First-principles data

At the r²SCAN level, an In atom (bonded to 6 O; 2.78 Å from the defect) at interstitial H (charge -1; as a hydroxyl; nearest metals In at 2.5 Å, Ga at 2.6 Å, In at 2.8 Å, In at 2.8 Å and Zn at 2.9 Å) in amorphous InGaZnO4 of low density (5.53 g/cm³) (remark: not checked against measurements; a learned potential made the glass; it may ionize in a larger cell; metals trap two of the electrons, and in HSE06 such forms are almost never as stable as charge +1; without the cell's charged background, about 0.2 eV higher per unit of positive charge; with the core hole its sign may differ) shows an initial-state ΔBE(In 1s) vs. the In mean in the defect-free film of 0.37 eV and an initial-state ΔBE(In 1s) vs. the same atom without the defect of 0.29 eV.
At the r²SCAN level, an In atom (neighbours O at 2.10, 2.11, 2.17, 2.18, 2.22 and 2.49 Å; nearest metal Ga at 2.99 Å) in amorphous InGaZnO_x (In/Ga/Zn molar ratio 2/3/1) (defect-free, quenched sample 1) (remark: not checked against measurements; a learned potential made the glass) shows an initial-state ΔBE(In 1s) vs. the In mean in the defect-free film of 0.16 eV.
At the r²SCAN level, an In atom (bonded to 5 O; to 6 O without the defect; 2.33 Å from the defect) at an O vacancy (charge +2; the missing O was bonded to 2 In, 1 Ga and 1 Zn; nearest metals In at 2.3 Å, In at 2.3 Å, Zn at 2.5 Å, Ga at 2.9 Å and In at 3.3 Å) in amorphous InGaZnO_x (In/Ga/Zn molar ratio 5/1/3) (remark: not checked against measurements; a learned potential made the glass; the structure isn't a minimum in HSE06; includes a lasting rearrangement of the glass; without the cell's charged background, about 0.2 eV higher per unit of positive charge; with the core hole its sign may differ) shows an initial-state ΔBE(In 1s) vs. the In mean in the defect-free film of 0.07 eV and an initial-state ΔBE(In 1s) vs. the same atom without the defect of -0.13 eV.
According to r²SCAN, an In atom (bonded to 5 O; 3.85 Å from the defect) at an O vacancy holding two H (charge +2; as one H on metal and a hydroxyl; the missing O was bonded to 4 In; nearest metals In at 2.0 Å, In at 2.3 Å, In at 2.4 Å, In at 3.0 Å and In at 3.7 Å) in amorphous In2O3 (remark: not checked against measurements; a learned potential made the glass; without the cell's charged background, about 0.2 eV higher per unit of positive charge; with the core hole its sign may differ) has an initial-state ΔBE(In 1s) vs. the In mean in the defect-free film of -0.21 eV and an initial-state ΔBE(In 1s) vs. the same atom without the defect of -0.02 eV.
At the r²SCAN level, an In atom (bonded to 5 O; 3.44 Å from the defect) at interstitial H (charge +1; as a hydroxyl; nearest metals Zn at 2.5 Å, In at 2.7 Å, Ga at 2.8 Å, Ga at 3.0 Å and In at 3.1 Å) in amorphous In-Ga-Zn oxide (In:Ga:Zn = 3:1:2) (remark: not checked against measurements; a learned potential made the glass; the structure isn't a minimum in HSE06; without the cell's charged background, about 0.2 eV higher per unit of positive charge; with the core hole its sign may differ) shows an initial-state ΔBE(In 1s) vs. the In mean in the defect-free film of -0.04 eV and an initial-state ΔBE(In 1s) vs. the same atom without the defect of 0.04 eV.
At the r²SCAN level, an In atom (neighbours O at 2.08, 2.13, 2.15, 2.16 and 2.27 Å; nearest metal In at 3.21 Å) in amorphous In-Ga-Zn oxide (In:Ga:Zn = 1:2:1) (defect-free, quenched sample 1) (remark: not checked against measurements; a learned potential made the glass) shows an initial-state ΔBE(In 1s) vs. the In mean in the defect-free film of 0.15 eV.
According to r²SCAN, an In atom (bonded to 4 O and 1 H; to 5 O without the defect; 1.89 Å from the defect) at an O vacancy holding two H (charge +2; as one H on metal and a hydroxyl; the missing O was bonded to 2 In and 2 Zn; nearest metals Zn at 1.9 Å, In at 2.0 Å, In at 2.3 Å, Zn at 3.0 Å and Zn at 3.5 Å) in amorphous ternary oxide containing indium and zinc in a mole ratio of 1 to 2 (remark: not checked against measurements; a learned potential made the glass; without the cell's charged background, about 0.2 eV higher per unit of positive charge; with the core hole its sign may differ) has an initial-state ΔBE(In 1s) vs. the In mean in the defect-free film of 0.38 eV and an initial-state ΔBE(In 1s) vs. the same atom without the defect of 0.68 eV.
According to r²SCAN, an In atom (bonded to 6 O; 3.69 Å from the defect) at an O vacancy holding one H (charge +1; as H on metal; the missing O was bonded to 3 In; nearest metals In at 2.0 Å, In at 2.1 Å, In at 2.2 Å, In at 3.2 Å and Ga at 3.6 Å) in amorphous InGaZnO_x (In/Ga/Zn molar ratio 3/1/1) (remark: not checked against measurements; a learned potential made the glass; without the cell's charged background, about 0.2 eV higher per unit of positive charge; with the core hole its sign may differ) has an initial-state ΔBE(In 1s) vs. the In mean in the defect-free film of -0.02 eV and an initial-state ΔBE(In 1s) vs. the same atom without the defect of 0.03 eV.
At the r²SCAN level, an In atom (bonded to 7 O; to 6 O without the defect; 3.34 Å from the defect) at interstitial H (charge -1; as a hydroxyl; nearest metals In at 2.6 Å, In at 2.7 Å, In at 2.7 Å, In at 2.8 Å and In at 2.9 Å) in amorphous InGaZnO_x (In/Ga/Zn molar ratio 10/1/1) (remark: not checked against measurements; a learned potential made the glass; it may ionize in a larger cell; metals trap two of the electrons, and in HSE06 such forms are almost never as stable as charge +1; without the cell's charged background, about 0.2 eV higher per unit of positive charge; with the core hole its sign may differ) shows an initial-state ΔBE(In 1s) vs. the In mean in the defect-free film of -0.07 eV and an initial-state ΔBE(In 1s) vs. the same atom without the defect of 0.07 eV.
At the r²SCAN level, an In atom (bonded to 5 O; 3.09 Å from the defect) at interstitial H (charge -1; as a hydroxyl; nearest metals Zn at 2.3 Å, In at 2.6 Å, In at 2.8 Å, Zn at 2.9 Å and In at 2.9 Å) in amorphous InGaZnO_x (In/Ga/Zn molar ratio 5/1/6) (remark: not checked against measurements; a learned potential made the glass; it may ionize in a larger cell; metals trap two of the electrons, and in HSE06 such forms are almost never as stable as charge +1; without the cell's charged background, about 0.2 eV higher per unit of positive charge; with the core hole its sign may differ) shows an initial-state ΔBE(In 1s) vs. the In mean in the defect-free film of 0.03 eV and an initial-state ΔBE(In 1s) vs. the same atom without the defect of 0.14 eV.
At the r²SCAN level, an In atom (bonded to 4 O and 1 H; to 5 O without the defect; 1.95 Å from the defect) at an O vacancy holding one H (charge -1; as H on metal; the missing O was bonded to 3 In and 1 Zn; nearest metals Zn at 1.9 Å, In at 2.2 Å, In at 2.2 Å, In at 2.8 Å and Zn at 3.5 Å) in amorphous InGaZnO_x (In/Ga/Zn molar ratio 2/1/1) (remark: not checked against measurements; a learned potential made the glass; it may ionize in a larger cell; metals trap two of the electrons, and in HSE06 such forms are almost never as stable as charge +1; without the cell's charged background, about 0.2 eV higher per unit of positive charge; with the core hole its sign may differ) shows an initial-state ΔBE(In 1s) vs. the In mean in the defect-free film of 0.27 eV and an initial-state ΔBE(In 1s) vs. the same atom without the defect of 0.30 eV.
According to r²SCAN, an In atom (bonded to 6 O; 2.48 Å from the defect) at interstitial H (charge -1; as H on metal; nearest metals Zn at 1.7 Å, In at 2.3 Å, In at 2.4 Å, In at 2.5 Å and In at 3.0 Å) in amorphous InGaZnO_x (In/Ga/Zn molar ratio 4/1/1) (remark: not checked against measurements; a learned potential made the glass; usually not the lowest form at this charge; includes a lasting rearrangement of the glass; without the cell's charged background, about 0.2 eV higher per unit of positive charge; with the core hole its sign may differ) has an initial-state ΔBE(In 1s) vs. the In mean in the defect-free film of 0.36 eV and an initial-state ΔBE(In 1s) vs. the same atom without the defect of 0.69 eV.
At the r²SCAN level, an In atom (bonded to 6 O; to 5 O without the defect; 2.57 Å from the defect) at interstitial H (charge -1; as a hydroxyl; nearest metals Ga at 2.4 Å, In at 2.6 Å, In at 2.7 Å, Ga at 2.8 Å and Ga at 2.9 Å) in amorphous ternary oxide containing indium and gallium in a mole ratio of 1 to 1 (remark: not checked against measurements; a learned potential made the glass; the structure isn't a minimum in HSE06; metals trap two of the electrons, and in HSE06 such forms are almost never as stable as charge +1; includes a lasting rearrangement of the glass; without the cell's charged background, about 0.2 eV higher per unit of positive charge; with the core hole its sign may differ) shows an initial-state ΔBE(In 1s) vs. the In mean in the defect-free film of 0.13 eV and an initial-state ΔBE(In 1s) vs. the same atom without the defect of 0.21 eV.
According to r²SCAN, an In atom (bonded to 5 O; 2.62 Å from the defect) at interstitial H (charge +1; as a hydroxyl; nearest metals Zn at 2.5 Å, In at 2.6 Å, Ga at 2.6 Å, In at 3.3 Å and Ga at 3.4 Å) in amorphous InGaZnO_x (In/Ga/Zn molar ratio 4/2/3) (remark: not checked against measurements; a learned potential made the glass; includes a lasting rearrangement of the glass; without the cell's charged background, about 0.2 eV higher per unit of positive charge; with the core hole its sign may differ) has an initial-state ΔBE(In 1s) vs. the In mean in the defect-free film of 0.31 eV and an initial-state ΔBE(In 1s) vs. the same atom without the defect of -0.07 eV.
At the r²SCAN level, an In atom (bonded to 6 O; 2.66 Å from the defect) at interstitial H (charge +1; as a hydroxyl; nearest metals Ga at 2.4 Å, In at 2.4 Å, In at 2.7 Å, Zn at 2.8 Å and Zn at 3.0 Å) in amorphous InGaZnO_x (In/Ga/Zn molar ratio 2/1/2) (remark: not checked against measurements; a learned potential made the glass; without the cell's charged background, about 0.2 eV higher per unit of positive charge; with the core hole its sign may differ) shows an initial-state ΔBE(In 1s) vs. the In mean in the defect-free film of -0.02 eV and an initial-state ΔBE(In 1s) vs. the same atom without the defect of 0.26 eV.
At the r²SCAN level, an In atom (bonded to 5 O; 3.19 Å from the defect) at interstitial H (charge -1; as a hydroxyl; nearest metals In at 2.5 Å, In at 2.7 Å, Ga at 2.8 Å, In at 2.8 Å and In at 2.9 Å) in amorphous InGaZnO_x (In/Ga/Zn molar ratio 2/2/1) (remark: not checked against measurements; a learned potential made the glass; metals trap two of the electrons, and in HSE06 such forms are almost never as stable as charge +1; without the cell's charged background, about 0.2 eV higher per unit of positive charge; with the core hole its sign may differ) shows an initial-state ΔBE(In 1s) vs. the In mean in the defect-free film of -0.20 eV and an initial-state ΔBE(In 1s) vs. the same atom without the defect of -0.41 eV.